First-principles data

Q: What does HSE give for MgZnBe2Se4 (I-4, no. 82) (remark: doubtful: it includes the strain energy of another functional's geometry)?
A: The MgBeSe2–ZnBeSe2 mixing energy (I-42d endmembers as reference) is 4.856 meV atom⁻¹.